According to BEEF-vdW, Sn substituting for As in Co4AsSb3 [Pmm2] (1 in 4) (remark: doubtful: it includes the strain energy of another functional's geometry) has a ΔE_sub of 0.1 eV.